| compound | case | method | remark | energetically most favorable coverage on a per-molecule basis (out of 3.2, 3.74 and 4.48) [molecules/nm²] |
|---|---|---|---|---|
| bare TiN(100) | ordered monolayer of the carboxylic acid C9H18O2 (R-COOH → RCOO* + ½ H2, R = octyl) | r2SCAN+rVV10 on rev-vdW-DF2 geometries | this kind of calculation missed its lab check | 4.48 |